DFT results

We ran WC on ZrNi6Si4 (P-6m2) and found that its calculated band gap is 0.0 eV.